DFT results

According to G0W0 from r²SCAN, ordered GeSe1.5S0.5 (P2) has a calculated band gap by G0W0 of 2.27 eV.
According to r2SCAN meta-GGA, Ti12Pt2Au4C9 (C2/m) has a volume of 13 Å³/atom.